DFT results

Compound	Symmetry	Functional	Cell volume per atom [Å³ per atom]
WMoSi4	C2/m, monoclinic	PBEsol	13.3